AlN, nearest-neighbor V(N)–Hf(Al) pair, charge 0, spin 1, about Cs symmetry, nucleus: N with 4 Al at 1.87 to 1.91 Å, 3.57 Å from the atom with the most spin, mean of 2 alike
functional: HSE
site-projected net spin of p character (PAW sphere): 0.032 electrons

monoclinic HfO2 (space group P21/c), Ir on Hf's site, charge +2, spin 3/2, about C1 symmetry, nucleus: O with 1 Ir at 1.86 Å and 2 Hf at 2.17 to 2.23 Å, 1.86 Å from the atom with the most spin
functional: HSE
remark: the ground state is unsure
site-projected net spin of p character (PAW sphere): 0.233 electrons